DFT results

Task: estimate the DFT-PBE result for ordered CuGa0.5Al0.5O2 (P-3m1).
Answer: bulk modulus K 159 GPa

Q: What does SevenNet-0 (machine-learned potential) give for ordered Ta0.25Nb0.75O2 (Cmmm)?
A: The bulk modulus K is 218 GPa.

Q: What does SevenNet-l3i5 (machine-learned potential) give for Al3PAs2 (Imm2)?
A: The bulk modulus K is 75 GPa.

Q: What does PET-OMat-S (machine-learned potential) give for Ru3Pt (Pm-3m)?
A: The bulk modulus K is 284 GPa.

Task: estimate the MACE-MPA-0 (machine-learned potential) result for half-Heusler ScPtSb (F-43m).
Answer: bulk modulus K 114 GPa

Task: estimate the PET-OMat-S+D3(BJ) (machine-learned potential) result for MoSeTe (R3m).
Answer: bulk modulus K 54 GPa

Task: estimate the PET-OMat-S (machine-learned potential) result for PtNiGeSi (P4mm).
Answer: bulk modulus K 149 GPa

Q: What does DFT-PBE give for Ga6As (R-3m)?
A: The bulk modulus K is 43 GPa.

Task: estimate the PBE+D3(BJ) result for ordered InSe0.5S0.5 (P-3m1).
Answer: bulk modulus K 28 GPa

Q: What does DFT-PBE give for ordered CsGeCl1.5Br1.5 (Cm)?
A: The bulk modulus K is 9 GPa.

Q: What does MACE-MPA-0 (machine-learned potential) give for Cu3CoSb2 (P4mm)?
A: The bulk modulus K is 106 GPa.

Task: estimate the MACE-MPA-0 (machine-learned potential) result for Nb2PtNiSi2 (P2_1/m).
Answer: bulk modulus K 239 GPa

Task: estimate the PET-OMat-S (machine-learned potential) result for CrRuPt2Cd2 (R3m).
Answer: bulk modulus K 50 GPa

Task: estimate the MACE-MPA-0 (machine-learned potential) result for Zn3O2Se (Imm2).
Answer: bulk modulus K 94 GPa

Q: What does PET-MAD-S 1.6+D3(BJ) (machine-learned potential) give for SiMoN2F4 (Amm2)?
A: The bulk modulus K is 25 GPa.

Q: What does DFT-PBE give for LuGa2AlO6 (R3)?
A: The bulk modulus K is 176 GPa.

Measurements on unstrained YSb (Fm-3m) find a bulk modulus of 58 GPa.
Task: estimate the DFT-PBE result for B1 yttrium antimonide (constrained to the YBi lattice).
Answer: bulk modulus K 48 GPa

As measured, MgO (rock-salt, Fm-3m) has a bulk modulus of 167 GPa (extrapolated to the athermal limit).
Q: What does DFT (LDA) give for magnesium oxide (MgO) (Pm-3n)?
A: The bulk modulus K is 105 GPa.

Q: What does GFN1-xTB (tight binding) give for ordered Sn0.5Ge0.5Si2N4 (Pm)?
A: The bulk modulus K is 137 GPa.

Q: What does DFT-PBEsol give for ordered Sc0.75Al0.25N (Pm-3m)?
A: The bulk modulus K is 218 GPa.

Q: What does MACE-MPA-0 (machine-learned potential) give for TaNbC2 (Fd-3m)?
A: The bulk modulus K is 361 GPa.

Q: What does CHGNet 0.3.0 (machine-learned potential) give for MgVO3 (Pm-3m)?
A: The bulk modulus K is 183 GPa.

Task: estimate the MACE-MPA-0 (machine-learned potential) result for Sr3Ru2O5Br2 (I4/mmm).
Answer: bulk modulus K 64 GPa

Q: What does PET-OMat-S (machine-learned potential) give for Fe3CoS2Se2 (Pm)?
A: The bulk modulus K is 120 GPa.

Task: estimate the DFT-PBEsol result for PbGe7 (P3m1).
Answer: bulk modulus K 58 GPa

Q: What does PET-OMat-S (machine-learned potential) give for Pt3Ni5Si8 (Cm)?
A: The bulk modulus K is 169 GPa.

Q: What does DFT-PBE give for ordered Mg0.75Zn0.25O (C2/m)?
A: The bulk modulus K is 150 GPa.

Task: estimate the PET-OMat-S (machine-learned potential) result for ScPtCu4 (F-43m).
Answer: bulk modulus K 141 GPa

Q: What does PET-MAD-S 1.6 (machine-learned potential) give for BaPtIn (P-6m2)?
A: The bulk modulus K is 52 GPa.

Task: estimate the SevenNet-0 (machine-learned potential) result for PdNiSi2 (Pmn2_1) (remark: doubtful: it relaxed to a cell whose proportions differ from the given one's by over 8%).
Answer: bulk modulus K 150 GPa

Experiment gives SiC (β (cubic), F-43m) a bulk modulus of 224 GPa.
Q: What does PET-OMAD-S (machine-learned potential) give for silicon carbide (SiC) (P-6m2)?
A: The bulk modulus K is 191 GPa.

Q: What does GFN1-xTB (tight binding) give for ordered AlP0.5As0.5 (R-3m)?
A: The bulk modulus K is 88 GPa.